Simulation summary

| compound | symmetry | system | method | defect formation energy [eV] |
|---|---|---|---|---|
| CoPd6Zn | P4/mmm | Co_Zn× center, 32-atom cell, from the pure elements | PET-OMat-S (machine-learned potential) | 1.47 |